crystal	symmetry	system	theory	remark	γ$_{surf}$ [J/m²]
LiAg	P63/mmc	(10-10) surface, 7.6 Å film	DFT (PBEsol)	doubtful: it includes the strain energy of another functional's geometry	0.8